Sn2NiRuTa2 [I-42d, no. 122] by r²SCAN => lattice parameter a 6.082 Å, c lattice constant 12.12 Å, density 11.24 g/cm^3, average nearest-neighbor distance ⟨d_NN⟩ 2.604 Å, minimum interatomic distance 2.587 Å
Co2Ta [Fd-3m, no. 227], Ta-site vanadium, substituted fraction x = 1/8 by PBEsol => lattice parameter a 6.618 Å, average bond length at the dopant site (16 nearest neighbors) 2.746 Å, change in average atomic volume -1.132 %
Al4Ga4NP7 [P1, no. 1], Ga-site Zn (site 1 of 4), substituted fraction x = 1/8 by r²SCAN => lattice parameter a 3.770 Å, cell parameter along the b axis 6.531 Å, c lattice constant 12.58 Å, average bond length at the dopant site (4 nearest neighbors) 2.339 Å, change in average atomic volume -0.191 %
Pd4La2As3Te [P-4m2, no. 115] by r²SCAN => lattice parameter a 4.485 Å, c lattice constant 10.32 Å
Zn2PtCa [R3m, no. 160] by r²SCAN => lattice parameter a 4.370 Å, c lattice constant 15.04 Å, density 7.328 g/cm^3, average nearest-neighbor distance ⟨d_NN⟩ 2.649 Å, minimum interatomic distance 2.523 Å
Ga3In5TeSe7 [P3m1, no. 156], In-site Hg (site 5 of 5), substituted fraction x = 1/15 by r²SCAN+D3(BJ) => lattice parameter a 3.944 Å, c lattice constant 33.46 Å, average bond length at the dopant site (4 nearest neighbors) 2.687 Å, change in average atomic volume -0.804 %
MoTaCN [P-3m1, no. 164], C-site B, substituted fraction x = 1/8 by r²SCAN => lattice parameter a 2.943 Å, c lattice constant 11.55 Å, average bond length at the dopant site (6 nearest neighbors) 2.253 Å, change in average atomic volume 0.666 %
LiBa2RuO6 [Fm-3m], Cu substituting for Li, 1 in 4 by r²SCAN => lattice parameter a 8.052 Å, average bond length at the dopant site (6 nearest neighbors) 2.062 Å, change in average atomic volume -0.348 %
Al2Ga2Mg [I4/mmm, no. 139] by r²SCAN => lattice parameter a 4.106 Å, c lattice constant 11.03 Å
Si7C5Ge2 [Imm2, no. 44] by r²SCAN => lattice parameter a 3.195 Å, cell parameter along the b axis 23.67 Å, c lattice constant 4.709 Å
AlMg3Ba2 [R-3m, no. 166] by r²SCAN => lattice parameter a 6.424 Å, c lattice constant 15.86 Å
Mg2LaAs2, (10-11) film, about 10 Å thick (on the ordered crystal's own axes) by PBEsol => lattice parameter a 4.357 Å, cell parameter along the b axis 16.20 Å, average nearest-neighbor distance ⟨d_NN⟩ 2.686 Å, geometric thickness (center to center of the outermost atoms) 9.234 Å
Sr2Au3Al4Sb [P-4m2] by r²SCAN => lattice parameter a 4.540 Å, c lattice constant 10.74 Å
Zn2CdTe3 [Cc, no. 9], Cd-site Hg, substituted fraction x = 1/6 by r²SCAN => lattice parameter a 7.660 Å, cell parameter along the b axis 13.30 Å, c lattice constant 7.644 Å, average bond length at the dopant site (4 nearest neighbors) 2.833 Å, change in average atomic volume 0.024 %
wolframite-type ScNbO4 [P2/c], Re substituting for Nb, 12.5% Re by HSE06 => lattice parameter a 4.798 Å, cell parameter along the b axis 5.666 Å, c lattice constant 5.100 Å, average bond length at the dopant site (6 nearest neighbors) 1.965 Å, change in average atomic volume -0.053 %
Hg10SSeTe8 [P1, no. 1], Te-site Sb (site 7 of 8), substituted fraction x = 1/16 by r²SCAN => lattice parameter a 4.562 Å, cell parameter along the b axis 7.909 Å, c lattice constant 18.92 Å, average bond length at the dopant site (4 nearest neighbors) 2.731 Å, change in average atomic volume -0.327 %
cubic rubidium magnesium trichloride by HSE06 => lattice parameter a 5.025 Å
GaTi4GeN2 [P-6m2, no. 187] by r²SCAN => lattice parameter a 3.008 Å, c lattice constant 13.08 Å, density 5.865 g/cm^3, average nearest-neighbor distance ⟨d_NN⟩ 2.246 Å, minimum interatomic distance 2.076 Å
cubic magnesium fluorozirconate, Zr-site Bi, substituted fraction x = 1/4 by r²SCAN => lattice parameter a 7.921 Å, average bond length at the dopant site (6 nearest neighbors) 2.128 Å, change in average atomic volume -2.211 %
SiGe [P63mc, no. 186] by r²SCAN => lattice parameter a 3.906 Å, c lattice constant 19.37 Å
InLuO3 [Pnma, no. 62] by r²SCAN => lattice parameter a 5.719 Å, cell parameter along the b axis 8.159 Å, c lattice constant 5.402 Å
SnGe7Si4 [Pm, no. 6], Si-site As (next to 3 Ge and 1 Si), doped with 25% arsenic by r²SCAN => lattice parameter a 6.994 Å, cell parameter along the b axis 4.077 Å, c lattice constant 9.774 Å, average bond length at the dopant site (4 nearest neighbors) 2.480 Å, change in average atomic volume 2.337 %
CuCaP2 [Cmcm, no. 63] by r²SCAN => lattice parameter a 4.131 Å, cell parameter along the b axis 15.55 Å, c lattice constant 4.321 Å, density 3.963 g/cm^3, average nearest-neighbor distance ⟨d_NN⟩ 2.479 Å, minimum interatomic distance 2.311 Å
Sc6P2S3O [P-1, no. 2] by r²SCAN => lattice parameter a 3.629 Å, cell parameter along the b axis 7.300 Å, c lattice constant 8.169 Å